Interstitial O in YAl3N4 (Cm) (an ordered alloy) was studied in r²SCAN, where its Bader charge of the O atom in charge state +2 equals -1.63 e.